With r2SCAN meta-GGA, we obtain for CdK₂O₆Se₂ [R3̄m, #166] an energy separation between the two highest valence bands of 0.22 eV.